Compound  Symmetry  Method  Net magnetic moment [μB per atom]
Ge2TaSe4  P1  r²SCAN+rVV10  0.00
CuWF8  No. 2  r²SCAN+rVV10  0.00